Calculated properties

PBE gives Ga_Ge (next to 1 C) in Ge2SiC (P3m1, #156) (site fraction 1/18) a density of states within about 0.4 eV of the Fermi level of 0.165 states/eV per atom.
PBEsol predicts that Ag_Ni (site 1 of 4) in Ti4Ni4GeSi3 (Pm, #6) (25% Ag doping) (remark: doubtful: the average over energy may be far from the value at the Fermi level itself, and can even change the other way) has a density of states within about 0.4 eV of the Fermi level of 0.572 states/eV per atom.